First-principles data

Crystal	Symmetry	System	Theory	Smallest direct quasiparticle gap from G0W0 on top of HSE06 [eV]	Difference between the lowest direct and fundamental band gaps (E_dir − Eg) from G₀W₀ on top of HSE06 [eV]
Cl12CsGa3Te8	#6	start: HSE06	G₀W₀@HSE06	2.34	0.12
NaAgF2	R-3m	-	G₀W₀@HSE06	5.71	0.47